Computed values

- NbSiAs (P4/nmm), (100) surface, 5.2 Å film: r2SCAN meta-GGA DOS within ~0.2 eV of E_F 0.682 states/eV per atom
- Pb2SeS (P4/mmm): DFT (PBEsol) B_0 54 GPa
- orthorhombic Ni2Ge(001) surface, slab thickness = 3.6 Å: DFT (PBE) average distance from each atom to its closest neighbor 2.390 angstrom, extent of the slab's atomic coordinates along the surface normal 2.337 angstrom, minimum atomic pair distance r_min 2.299 angstrom
- 4H-Au(0001) surface (P63/mmc, no. 194), slab thickness = 16.8 Å: EAM (force field) E_surf 0.8 J/m^2 [lab value: Au (fcc, Fm-3m): mean surface energy 1.4 J/m²]
- MoSeTe (P-6m2, no. 187), neutral tellurium interstitial, supercell of 24 atoms: DFT-LDA calculated ε(lowest unoccupied) − ε(highest occupied) 0.000 eV
- ordered AlSe0.5S0.5 (P-6m2, no. 187), neutral sulfur-site vacancy, supercell of 32 atoms: PBE0@PBE calculated maximum bandgap in the neighbourhood of the Fermi energy 1.739 eV, calculated ε(lowest unoccupied) − ε(highest occupied) 1.739 eV
- LuGa2AlO6 (R3, no. 146), aluminum-site zinc, 1 out of 4: PBE+D3(BJ) calculated maximum bandgap in the neighbourhood of the Fermi energy 3.032 eV, calculated ε(lowest unoccupied) − ε(highest occupied) 0.000 eV
- Cu2Sb-type MnAlGe(100) surface, slab thickness = 9.6 Å: DFT (PBEsol) workfunction 4.6 eV
- CdTe(110) surface, slab thickness = 4.7 Å: HSE06 hybrid DFT calculated direct band gap 2.712 eV [lab value: bulk CdTe (cubic, F-43m): band gap 1.44 eV (direct)]
- GeSi2N4 (P21/m): HSE06@PBE calculated direct band gap 5.384 eV
- bcc Fe(111) surface, slab thickness = 4.9 Å: DFT-LDA DOS within ~0.2 eV of E_F 1.187 states/eV per atom, spin polarization near the Fermi level -41.19 %, highest spin moment of any atom 2.967 μB
- Sc2O2Se (I4/mmm), I substituting for Se, 1 in 5: r²SCAN+SOC substitution energy 1.4 eV
- TaMoN2(10-10) surface (P-3m1, no. 164), slab thickness = 5.0 Å: DFT (PBE) (remark: doubtful) DOS within ~0.2 eV of E_F 0.337 states/eV per atom
- HgZn2Te3 (P3m1), (11-20) surface, 4.4 Å film: DFT (PBEsol) EA 3.4 eV
- LiAgCl2(11-20) surface (R3m, no. 160), slab thickness = 4.0 Å: HSE06 hybrid DFT calculated direct band gap 4.757 eV
- CsCl-type LiPb(110) surface, slab thickness = 12.6 Å: DFT (PBE) (remark: doubtful) DOS within ~0.2 eV of E_F 0.290 states/eV per atom
- InNbSi2 (R3m, no. 160): DFT-LDA DOS within ~0.2 eV of E_F 0.437 states/eV per atom, mean Fermi velocity ⟨v_F⟩ 4.572 10⁵ m/s
- MgMnZn2Cl8, atomically thin sheet: HSE06 hybrid DFT (remark: doubtful: it includes the strain energy of another functional's geometry) mixing energy relative to isostructural MnZnCl4 and MgZnCl4 sheets 0.160 meV per atom
- α-Ga4GeO8 (C2/m, no. 12): PBE0@PBE calculated maximum bandgap in the neighbourhood of the Fermi energy 4.838 eV, calculated ε(lowest unoccupied) − ε(highest occupied) 4.838 eV
- AgCuAu3Sn3 (Pm), neutral Au vacancy (site 2 of 3), 32-atom cell, from the pure elements: DFT (PBEsol) (remark: doubtful: it includes the strain energy of another functional's geometry) defect formation energy 0.8 eV
- RuSn2 (I4/mcm, no. 140), tin-site arsenic, As doping level: 25%: DFT (PBEsol) DOS within ~0.4 eV of E_F 0.538 states/eV per atom
- NaPb(110) surface (P4/mmm, no. 123), slab thickness = 11.9 Å: PBE+SOC calculated band-gap energy 0.0 eV
- BiSbSe2Te, atomically thin sheet: DFT (PBEsol) unit cell dimension a 4.131 angstrom, average distance from each atom to its closest neighbor 2.885 angstrom, out-of-plane distance between the outermost atoms 7.191 angstrom, average bond length from Se to its 3 closest atoms 2.825 angstrom
- ordered Cd0.5Zn0.5Te (Cm, no. 8): vdW-DF-C09 average volume per atom 31 Å³ per atom
- Mg2Ag3In3 (P-6m2, no. 187), neutral silver interstitial, supercell of 24 atoms: DFT (PBE) (remark: doubtful) DOS within ~0.4 eV of E_F 0.352 states/eV per atom
- PbSn2SSe2 (P3m1, no. 156): DFT-LDA elastic stiffness constant C44 55.49 GPa, Poisson's ratio (Voigt–Reuss–Hill average) 0.253
- W2MoSi6 (Fmmm, no. 69), neutral silicon-site vacancy (next to 1 Mo, 5 Si and 4 W), 27-site supercell, all Δμ = 0 relative to the elemental phases: PET-MAD-S 1.6 (machine-learned potential) defect formation energy 1.9 eV
- Au3AgIn (P3m1, no. 156), neutral indium-on-gold antisite defect (next to 3 Ag, 6 Au and 2 In), 30-site supercell, all Δμ = 0 relative to the elemental phases: PET-OMat-S (machine-learned potential) defect formation energy -0.1 eV
- WSSe (P-3m1, no. 164), atomically thin sheet, thickness 1 layer: PBE+D3(BJ) (remark: doubtful) effective mass of electrons 0.64 m_e
- Bi2Sb2SeTe5 (C2/m): SevenNet-0+D3(BJ) (machine-learned potential) lowest zone-center optical phonon frequency (negative if imaginary) 30.42 cm-1
- Ga3AsP2O12 (C2): r2SCAN meta-GGA effective mass of electrons 0.58 m_e
- BaSrCuO3 (C2/m, no. 12): DFT (PBE) minimum atomic pair distance r_min 1.934 angstrom